DFT results

- threefold vacancy beside Sr in HfO2, 4 nm on 2.7 nm of SiO2: VASP (HSE06 single points, Freysoldt) binding energy 1.96 eV, memory window 3.17 V, log10 of the retention time in s 3.03, log10 of the erase time in s -2.81
- N2 on NaF(001) at −3% strain: VASP (PBE-D3) binding energy 0.0798 eV